First-principles data

| compound | space group | functional | remark | energy of mixing from CdSnAsSb and CdPbAsSb in the I212121 structure [meV/atom] |
|---|---|---|---|---|
| Cd₂SnPbAs₂Sb₂ | C2, monoclinic | revTPSS | doubtful: it includes the strain energy of another functional's geometry | -0.154 |